DFT results

amorphous InGaZnO4, O atom (bonded to 2 In, 1 Ga and 1 Zn; 3.24 Å from the defect) at an O vacancy holding one H (charge +1; as H on metal; the missing O was bonded to 2 Ga and 1 Zn; nearest metals Zn at 2.2 Å, Ga at 2.2 Å, Ga at 2.4 Å, Zn at 2.8 Å and Ga at 3.2 Å)
functional: r2SCAN meta-GGA
remark: not checked against measurements; a learned potential made the glass; without the cell's charged background, about 0.2 eV higher per unit of positive charge; with the core hole its sign may differ
initial-state O 1s binding-energy shift (relative to its element's mean in the defect-free film): 0.56 eV
initial-state O 1s binding-energy shift (relative to the same atom without the defect): 0.19 eV